Computed values

r2SCAN+rVV10 gives HfI4 on the Co(0001) surface covered by one monolayer of H occupying fcc threefold hollows (molecularly adsorbed at 1.19 per nm²) a smallest interatomic distance between non-bonded adsorbate I and surface Co atoms of 4.03 Å and a largest Δd(Hf-I) on adsorption of 0.006 Å.